First-principles data

Compound	Symmetry	Theory	Remark	Mean atomic volume [Å^3/atom]
trigonal HfSn₂S₅Se	P3m1	BEEF-vdW	doubtful: it relaxed to a cell whose proportions differ from the given one's by over 8%	25.6